Calculated properties

crystal  symmetry  method  theoretical energy gap [eV]
C₁₂H₈O₁₀P₂W₂  P1̄, #2  r²SCAN+rVV10  2.95